When Mo(N(CH3)2)4 adsorbed on Mo(110) precovered with 14.3 Zn per nm² (1.75 nm² cell) is calculated with optB88-vdW//rev-vdW-DF2 (remark: the same calculation in rev-vdW-DF2 missed its lab check on clean surfaces; an adsorbed state may be short-lived; it binds differently on the clean surface), the change in adsorption energy relative to the clean surface (positive = weaker binding) is 2.84 eV.